Computed values

PtSrO3 in Imma
functional: HSE06
remark: without LO-TO splitting
ω_max(Γ): 706 cm^-1

In2Sc3BiN6 in P3m1
functional: r2SCAN
enthalpy of formation: -0.91 eV per atom